Calculated properties

## CH₃I adsorbate on TaSi₂(10-12), Si-terminated
detailed balance with unit sticking on optB88-vdW//rev-vdW-DF2 results
remark: the same calculation in rev-vdW-DF2 missed its lab check on binding energies
log10 of the desorption rate constant in s⁻¹ at 200 °C: 9.4
log10 of the desorption rate constant in s⁻¹ at 300 °C: 10.4
log10 of the desorption rate constant in s⁻¹ at 400 °C: 11.0

## IrF₅ adsorbed on the Ir (111) facet
detailed balance with unit sticking on rev-vdW-DF2 results
remark: this method missed its lab check on binding energies
log10 of the desorption rate constant in s⁻¹ at 200 °C: -19.7
log10 of the desorption rate constant in s⁻¹ at 300 °C: -13.1
log10 of the desorption rate constant in s⁻¹ at 400 °C: -8.5

## adsorbed CH₃CH(CH₃)CH₃ on Al/Ir-terminated IrAl(110)
detailed balance with unit sticking on optB88-vdW//rev-vdW-DF2 results
remark: the same calculation in rev-vdW-DF2 missed its lab check on binding energies
log10 of the desorption rate constant in s⁻¹ at 200 °C: 9.9
log10 of the desorption rate constant in s⁻¹ at 300 °C: 10.8
log10 of the desorption rate constant in s⁻¹ at 400 °C: 11.4

## BF3 adsorbed on Rh(111)
detailed balance with unit sticking on rev-vdW-DF2 results
remark: this method missed its lab check on binding energies
log10 of the desorption rate constant in s⁻¹ at 200 °C: 12.8
log10 of the desorption rate constant in s⁻¹ at 300 °C: 13.0
log10 of the desorption rate constant in s⁻¹ at 400 °C: 13.1

## adsorbed SiI₂ on Ni–Si-terminated NiSi(010) (lattice constants ordered b < a < c)
detailed balance with unit sticking on optB88-vdW//rev-vdW-DF2 results
remark: the same calculation in rev-vdW-DF2 missed its lab check on binding energies
log10 of the desorption rate constant in s⁻¹ at 200 °C: -14.1
log10 of the desorption rate constant in s⁻¹ at 300 °C: -8.6
log10 of the desorption rate constant in s⁻¹ at 400 °C: -4.8

## CH₃F adsorbate on RuAl(100), Al-terminated
detailed balance with unit sticking on r2SCAN+rVV10//rev-vdW-DF2 results
remark: the same calculation in rev-vdW-DF2 missed its lab check on binding energies
log10 of the desorption rate constant in s⁻¹ at 200 °C: 11.3
log10 of the desorption rate constant in s⁻¹ at 300 °C: 11.8
log10 of the desorption rate constant in s⁻¹ at 400 °C: 12.1

## atomic I adsorbed on Si-terminated hexagonal MoSi2(10-11)
detailed balance with unit sticking on rev-vdW-DF2 results
remark: this method missed its lab check on binding energies; the surface itself rearranges
log10 of the desorption rate constant in s⁻¹ at 200 °C: -14.0
log10 of the desorption rate constant in s⁻¹ at 300 °C: -9.1
log10 of the desorption rate constant in s⁻¹ at 400 °C: -5.7

## SiClI₃ adsorbate on NbSi₂(10-12), Si-terminated
detailed balance with unit sticking on r2SCAN+rVV10//rev-vdW-DF2 results
remark: the same calculation in rev-vdW-DF2 missed its lab check on binding energies
log10 of the desorption rate constant in s⁻¹ at 200 °C: 9.4
log10 of the desorption rate constant in s⁻¹ at 300 °C: 10.7
log10 of the desorption rate constant in s⁻¹ at 400 °C: 11.6

## CH₃NCCH₂ on (010)-oriented ScSi with a mixed Sc/Si terminating layer (crystal axes chosen so that c < a < b)
detailed balance with unit sticking on optB88-vdW//rev-vdW-DF2 results
remark: the same calculation in rev-vdW-DF2 missed its lab check on binding energies
log10 of the desorption rate constant in s⁻¹ at 200 °C: -11.0
log10 of the desorption rate constant in s⁻¹ at 300 °C: -5.9
log10 of the desorption rate constant in s⁻¹ at 400 °C: -2.4

## Mo(CH2CHCH2)Cp(CO)2 adsorbed on Mo(321)
detailed balance with unit sticking on optB88-vdW//rev-vdW-DF2 results
remark: the same calculation in rev-vdW-DF2 missed its lab check on binding energies; some starts fell apart, so it may be short-lived
log10 of the desorption rate constant in s⁻¹ at 200 °C: -36.7
log10 of the desorption rate constant in s⁻¹ at 300 °C: -26.6
log10 of the desorption rate constant in s⁻¹ at 400 °C: -19.6

## W(CO)₆ adsorbed on the W (110) facet
detailed balance with unit sticking on optB88-vdW//rev-vdW-DF2 results
remark: the same calculation in rev-vdW-DF2 missed its lab check on binding energies
log10 of the desorption rate constant in s⁻¹ at 200 °C: 12.3
log10 of the desorption rate constant in s⁻¹ at 300 °C: 13.0
log10 of the desorption rate constant in s⁻¹ at 400 °C: 13.5

## CH₃NCH₂ adsorbed on θ-CuAl₂(001) with Al termination
detailed balance with unit sticking on RPBE//rev-vdW-DF2 results
remark: the same calculation in rev-vdW-DF2 missed its lab check on binding energies
log10 of the desorption rate constant in s⁻¹ at 200 °C: 2.1
log10 of the desorption rate constant in s⁻¹ at 300 °C: 4.8
log10 of the desorption rate constant in s⁻¹ at 400 °C: 6.7

## MoI3 adsorbed on Si-terminated Mo5Si3(110)
detailed balance with unit sticking on RPBE//rev-vdW-DF2 results
remark: the same calculation in rev-vdW-DF2 missed its lab check on binding energies
log10 of the desorption rate constant in s⁻¹ at 200 °C: -21.5
log10 of the desorption rate constant in s⁻¹ at 300 °C: -14.4
log10 of the desorption rate constant in s⁻¹ at 400 °C: -9.5

## Co(iPr-amd)2 adsorbed on Si-terminated CoSi2(111), iPr-amd: N,N'-diisopropylacetamidinate
detailed balance with unit sticking on optB88-vdW//rev-vdW-DF2 results
remark: the same calculation in rev-vdW-DF2 missed its lab check on binding energies
log10 of the desorption rate constant in s⁻¹ at 200 °C: -7.1
log10 of the desorption rate constant in s⁻¹ at 300 °C: -2.0
log10 of the desorption rate constant in s⁻¹ at 400 °C: 1.6

## EtCpH on Ru(10-15), EtCpH: 1-ethylcyclopentadiene
detailed balance with unit sticking on r2SCAN+rVV10//rev-vdW-DF2 results
remark: the same calculation in rev-vdW-DF2 missed its lab check on binding energies
log10 of the desorption rate constant in s⁻¹ at 200 °C: -18.0
log10 of the desorption rate constant in s⁻¹ at 300 °C: -11.6
log10 of the desorption rate constant in s⁻¹ at 400 °C: -7.1

## CH₃Cl(ads) on Si-terminated WSi₂(112), tetragonal phase
detailed balance with unit sticking on rev-vdW-DF2 results
remark: this method missed its lab check on binding energies
log10 of the desorption rate constant in s⁻¹ at 200 °C: 11.1
log10 of the desorption rate constant in s⁻¹ at 300 °C: 11.5
log10 of the desorption rate constant in s⁻¹ at 400 °C: 11.8

## surface-bound Al(CH₃CH(CH₂)CH₃)2F on Al₃Ti(110) with aluminum termination
detailed balance with unit sticking on optB88-vdW//rev-vdW-DF2 results
remark: the same calculation in rev-vdW-DF2 missed its lab check on binding energies; some starts fell apart, so it may be short-lived
log10 of the desorption rate constant in s⁻¹ at 200 °C: 1.9
log10 of the desorption rate constant in s⁻¹ at 300 °C: 4.8
log10 of the desorption rate constant in s⁻¹ at 400 °C: 6.8

## HCHO adsorbate on Al₃Ta(110), Al-terminated
detailed balance with unit sticking on optB88-vdW//rev-vdW-DF2 results
remark: the same calculation in rev-vdW-DF2 missed its lab check on binding energies
log10 of the desorption rate constant in s⁻¹ at 200 °C: 0.6
log10 of the desorption rate constant in s⁻¹ at 300 °C: 3.5
log10 of the desorption rate constant in s⁻¹ at 400 °C: 5.5

## BHCl2 adsorbed on Ni(111)
detailed balance with unit sticking on rev-vdW-DF2 results
remark: this method missed its lab check on binding energies
log10 of the desorption rate constant in s⁻¹ at 200 °C: 1.1
log10 of the desorption rate constant in s⁻¹ at 300 °C: 3.8
log10 of the desorption rate constant in s⁻¹ at 400 °C: 5.7

## adsorbed NiCl₂ on Al/Ni-terminated NiAl(110)
detailed balance with unit sticking on optB88-vdW//rev-vdW-DF2 results
remark: the same calculation in rev-vdW-DF2 missed its lab check on binding energies
log10 of the desorption rate constant in s⁻¹ at 200 °C: -15.6
log10 of the desorption rate constant in s⁻¹ at 300 °C: -10.0
log10 of the desorption rate constant in s⁻¹ at 400 °C: -6.1

## cyclo[CH2CH2CH2CH2CHCH] adsorbed on Al-terminated γ-TiAl(110)
detailed balance with unit sticking on rev-vdW-DF2 results
remark: this method missed its lab check on binding energies
log10 of the desorption rate constant in s⁻¹ at 200 °C: 10.4
log10 of the desorption rate constant in s⁻¹ at 300 °C: 11.3
log10 of the desorption rate constant in s⁻¹ at 400 °C: 11.9

## CH₄ adsorbate on a Si/Ti-terminated (131) slab of C54-type TiSi₂ (bulk axes a < b < c)
detailed balance with unit sticking on optB88-vdW//rev-vdW-DF2 results
remark: the same calculation in rev-vdW-DF2 missed its lab check on binding energies
log10 of the desorption rate constant in s⁻¹ at 200 °C: 9.8
log10 of the desorption rate constant in s⁻¹ at 300 °C: 10.4
log10 of the desorption rate constant in s⁻¹ at 400 °C: 10.9

## adsorbed CH₃NCH₂ on Al/Rh-terminated RhAl(110)
detailed balance with unit sticking on optB88-vdW//rev-vdW-DF2 results
remark: the same calculation in rev-vdW-DF2 missed its lab check on binding energies
log10 of the desorption rate constant in s⁻¹ at 200 °C: 4.7
log10 of the desorption rate constant in s⁻¹ at 300 °C: 7.0
log10 of the desorption rate constant in s⁻¹ at 400 °C: 8.6

## adsorbed NO on N/Ti-terminated TiN(100)
detailed balance with unit sticking on r2SCAN+rVV10//rev-vdW-DF2 results
remark: the same calculation in rev-vdW-DF2 missed its lab check on binding energies
log10 of the desorption rate constant in s⁻¹ at 200 °C: -4.6
log10 of the desorption rate constant in s⁻¹ at 300 °C: -0.9
log10 of the desorption rate constant in s⁻¹ at 400 °C: 1.7

## cyclo[C(CCH₂)CHCHCHCH] on Ni-terminated δ-Ni₂Si(100) (axes b < a < c)
detailed balance with unit sticking on RPBE//rev-vdW-DF2 results
remark: the same calculation in rev-vdW-DF2 missed its lab check on binding energies
log10 of the desorption rate constant in s⁻¹ at 200 °C: 5.2
log10 of the desorption rate constant in s⁻¹ at 300 °C: 7.6
log10 of the desorption rate constant in s⁻¹ at 400 °C: 9.3

## C₂H₆* on Si-terminated PtSi(011) (setting with b < a < c)
detailed balance with unit sticking on rev-vdW-DF2 results
remark: this method missed its lab check on binding energies
log10 of the desorption rate constant in s⁻¹ at 200 °C: 11.7
log10 of the desorption rate constant in s⁻¹ at 300 °C: 12.0
log10 of the desorption rate constant in s⁻¹ at 400 °C: 12.1

## SiH₃OC(CH₃)(CHC(CH₃)(O))/NiSi₂(111) (Si-terminated)
detailed balance with unit sticking on rev-vdW-DF2 results
remark: this method missed its lab check on binding energies; a lower, chelated state may have been missed
log10 of the desorption rate constant in s⁻¹ at 200 °C: 0.8
log10 of the desorption rate constant in s⁻¹ at 300 °C: 3.9
log10 of the desorption rate constant in s⁻¹ at 400 °C: 6.1

## cyclo[CH2CH2CH2CHCH] adsorbed on N-terminated ε-TaN(10-11)
detailed balance with unit sticking on r2SCAN+rVV10//rev-vdW-DF2 results
remark: the same calculation in rev-vdW-DF2 missed its lab check on binding energies
log10 of the desorption rate constant in s⁻¹ at 200 °C: -6.4
log10 of the desorption rate constant in s⁻¹ at 300 °C: -2.1
log10 of the desorption rate constant in s⁻¹ at 400 °C: 0.9

## HI adsorbed on Cu(111)
detailed balance with unit sticking on r2SCAN+rVV10//rev-vdW-DF2 results
remark: the same calculation in rev-vdW-DF2 missed its lab check on binding energies
log10 of the desorption rate constant in s⁻¹ at 200 °C: 9.6
log10 of the desorption rate constant in s⁻¹ at 300 °C: 10.2
log10 of the desorption rate constant in s⁻¹ at 400 °C: 10.7

## cyclo[CH₂CH₂CH₂CHCH] bound to the Si termination of MnP-type RhSi(011) (indexed with b < a < c)
detailed balance with unit sticking on optB88-vdW//rev-vdW-DF2 results
remark: the same calculation in rev-vdW-DF2 missed its lab check on binding energies
log10 of the desorption rate constant in s⁻¹ at 200 °C: 6.5
log10 of the desorption rate constant in s⁻¹ at 300 °C: 8.5
log10 of the desorption rate constant in s⁻¹ at 400 °C: 9.9

## Al(CH3CH(CH2)CH3)2(acac) adsorbed on Al/Sc-terminated Al3Sc(111), acac: acetylacetonate
detailed balance with unit sticking on optB88-vdW//rev-vdW-DF2 results
remark: the same calculation in rev-vdW-DF2 missed its lab check on binding energies
log10 of the desorption rate constant in s⁻¹ at 200 °C: 2.3
log10 of the desorption rate constant in s⁻¹ at 300 °C: 5.5
log10 of the desorption rate constant in s⁻¹ at 400 °C: 7.7

## Al(N(CH₃)₂)F₂ adsorbed at the Al/Co-terminated (110) face of CoAl
detailed balance with unit sticking on optB88-vdW//rev-vdW-DF2 results
remark: the same calculation in rev-vdW-DF2 missed its lab check on binding energies
log10 of the desorption rate constant in s⁻¹ at 200 °C: -5.6
log10 of the desorption rate constant in s⁻¹ at 300 °C: -1.5
log10 of the desorption rate constant in s⁻¹ at 400 °C: 1.4